First-principles data

At the HSE06 hybrid DFT level, Cs2NaMnI6 (P-3m1) shows a calculated bandgap energy of 0.00 eV. At the HSE06 hybrid DFT level, AgPdF4 (C2/c) shows a calculated bandgap energy of 2.01 eV. According to HSE06 hybrid DFT, Rb3CeSc3Se8 (No. 166) has a calculated bandgap energy of 1.88 eV. According to HSE06 hybrid DFT, Pt2TiSn (No. 63) has a calculated bandgap energy of 0.00 eV.